According to r2SCAN, Ba₆MgGa [I4/mmm] has a net spin moment of 0.00 μ_B/atom.

According to r2SCAN+rVV10, GaTi₂Te₄ [C2/m] has a net spin moment of 0.00 μ_B/atom.

At the r2SCAN level, ZrFeP [P-62m] shows a net spin moment of 0.00 μ_B/atom.

At the r2SCAN+U level, CuMoO₄ [P2₁/c] shows a net spin moment of 0.00 μ_B/atom.

According to r2SCAN, TaNi₂Pt₆ [C2/m] has a net spin moment of 0.00 μ_B/atom.

At the r2SCAN+U level, MnPuO₄ [Cmmm] shows a net spin moment of 1.17 μ_B/atom.

At the r2SCAN+U level, FeTiSbO₆ [P-31c] shows a net spin moment of 0.00 μ_B/atom.

According to r2SCAN, Ag₂F₃ [C2/c] has a net spin moment of 0.00 μ_B/atom.

According to r2SCAN, o-MoRuP has a net spin moment of 0.00 μ_B/atom.

At the r2SCAN level, Cr₅Ga [Cmmm] shows a net spin moment of 0.50 μ_B/atom.

At the r2SCAN level, K₃NpO₄ [P2/c] shows a net spin moment of 0.25 μ_B/atom.

At the r2SCAN+rVV10 level, TiCuBi [Pmma] shows a net spin moment of 0.24 μ_B/atom.

At the r2SCAN+rVV10 level, SrLa₂Bi₂ [P4/mbm] shows a net spin moment of 0.00 μ_B/atom.

According to r2SCAN, CoPt₅P [P4/mmm] has a net spin moment of 0.00 μ_B/atom.

At the r2SCAN level, Ce2CoZrS5 [Cmc21] shows a net spin moment of 0.01 μ_B/atom.

At the r2SCAN level, NpPd₂Ge₂ [I4/mmm] shows a net spin moment of 0.00 μ_B/atom.